DFT results

formula & space group & theory & rigidity modulus [GPa] & modulus of elasticity in tension [GPa] \\
\hline
trigonal Ni$_{2}$BeSi$_{2}$ & P$\bar{3}$m1 & PBEsol & 101 & 256 \\
BiIrSe3 & Pnma & r2SCAN+rVV10 & 33 & 84 \\